Simulation summary

Formula & System & Functional & Remark & Zone-folding-corrected Fermi velocity ratio v_F(doped)/v_F(undoped band) & Spectral weight of the unfolded band at the Fermi surface [%] & Fraction of the band's weight on sulfur at the Fermi surface [%] & Projection of the pristine host band onto the atom the dopant replaces, at the Fermi surface [%] \\
\hline
BP (F-43m) with S on 3.12% of the P sites (1.3×10²¹ cm⁻³) & periodic array of neutral dopants, at the undoped r2SCAN lattice, no spin-orbit coupling & TASK on r2SCAN geometries & not checked against measurements & 0.96 & 91 & 5.1 & 1.9 \\